DFT (r2SCAN) gives TcMnAs (space group Pnma) a calculated E_gap of 0.00 eV.